First-principles data

When half-Heusler TiPtSn(100) [#216] is calculated with r²SCAN+rVV10, the γ_surf is 2.20 J/m^2.